Simulation summary

| Crystal | Method | Remark | Result |
|---|---|---|---|
| N occupying the oxygen site in underdense a-InGaZnO4 (ρ = 5.24 g cm⁻³) | r2SCAN | a learned potential made the glass; not checked against measurements, and a related check on crystals missed; a single hole may be bound too weakly | std. dev. of the charge-state transition level ε(+1/0) over sites 0.34 eV; std. dev. of the charge-state transition level ε(0/-1) over sites 0.30 eV; σ[ε(+1/0) − EV] over sites 0.34 eV; σ[ε(0/-1) − EV] over sites 0.31 eV |
| an O vacancy holding one H in amorphous In-Ga oxide (In:Ga = 1:1) | DD-PBE0 | a learned potential made the glass; not checked against measurements; some of its traps are shallow in r2SCAN, and may ionise in a larger cell | std. dev. of the charge-state transition level ε(+1/-1) over sites 0.34 eV; σ of ε(+1/-1) over sites, after any downhill hop at each charge 0.30 eV |